DFT results

AlBaGaSe4 (No. 40), +1.5% uniaxial strain along [001] / r²SCAN / longest distance from Ga to its first shell of neighbours: 2.452 Å / mean transverse strain: -0.369 %
ordered In0.25Ga0.75As0.25Sb0.75 (No. 8), at 6 GPa / r²SCAN / longest distance from Ga to its first shell of neighbours: 2.860 Å / change in volume: -8.294 %